First-principles data

With r2SCAN+U, we obtain for PtVO4 (C2/m) a cell volume per atom of 13.2 Å^3/atom.